Simulation summary

According to PBE0-D3(BJ)/SMD//B3LYP-D4, the aqueous cleavage of the Ta-N bond of TaO(OH)2-NHTaO(OH)2 (a cluster model of the oxidised surface of a nitride of Ta) by H3PO4 (3 further explicit waters, etchant at 1 mol/L, a path on which the metal first binds the new group) (remark: this method missed its lab check; no saddle was found, so a constrained structure stands in for it; includes the metal's uptake of water; the metal may hold too few waters; forms with a further bridge, which can be much lower, were left out) has a relative Gibbs energy of TS3 (Ta-N scission, 25 °C, separated reactants = 0) of -94.1 kJ mol⁻¹.